Calculated properties

RPBE run on AlN (P63mc, no. 186), ordered alloy with Y substituting for 1 of 8 Al atoms, hexagonal wurtzite, P3m1-symmetric Al7YN8 cell with no net charge, stretched along [0001], free of lateral and shear stress finished: true tensile stress at 12.1% strain = 25.0 GPa, true tensile stress at 12.5% strain = 25.0 GPa, true tensile stress at 12.8% strain = 24.5 GPa